Calculated properties

With r²SCAN+rVV10, we obtain for a (110) rs-MgO/rs-BeO SL (4/2 cation-layer period, stress-free, P21 symmetry) (remark: not checked against measurements) a Be effective coordination number of 3, a largest deviation of Be from its ideal lattice site of 1.05 angstrom and a largest deviation of O from its ideal lattice site of 0.48 angstrom. Calculations on polar orthorhombic (Pca21) Hf$_{0.5}$Zr$_{0.5}$O$_2$ with Be on 3.12% of the cation sites and compensating vacancies on 1.56% of the O sites ((111) epitaxial film, -2% biaxial strain, alloy modeled by one Zr$_{16}$Hf$_{15}$BeO$_{63}$ SQS) with r²SCAN+rVV10 yield an effective coordination number of beryllium of 3.7, a mean bond length at Be sites of 1.691 angstrom, an effective coordination number of hafnium of 6.7, a mean bond length at Hf sites of 2.114 angstrom, an effective coordination number of zirconium of 6.7 and a mean bond length at Zr sites of 2.133 angstrom. Calculations on tetragonal (P42/nmc) HfO$_2$:Be with Be at a cation-site fraction of 3.12% and compensating V_O at an O-site fraction of 1.56% (in-plane lattice fixed to the polar phase's (001) plane at -2% biaxial strain, most stable orientation of this phase, one Hf$_{31}$BeO$_{63}$ special quasirandom structure) with r²SCAN+rVV10 (remark: the tetragonal cell is distorted, and is tetragonal only on average) yield an effective coordination number of beryllium of 3.9, a mean bond length at Be sites of 1.659 angstrom, an effective coordination number of hafnium of 6.6, a mean bond length at Hf sites of 2.120 angstrom, an effective coordination number of oxygen of 3.3 and a mean bond length at O sites of 2.097 angstrom. Calculations on polar orthorhombic (Pca21) Hf$_{0.5}$Zr$_{0.5}$O$_2$ with Be on 9.38% of the cation sites and compensating vacancies on 4.69% of the O sites (0 GPa, Zr$_{15}$Hf$_{14}$Be$_3$O$_{61}$ quasirandom supercell, single configuration) with r²SCAN+rVV10 yield an effective coordination number of beryllium of 3.3, a mean bond length at Be sites of 1.628 angstrom, an effective coordination number of hafnium of 6.5, a mean bond length at Hf sites of 2.116 angstrom, an effective coordination number of zirconium of 6.5 and a mean bond length at Zr sites of 2.132 angstrom.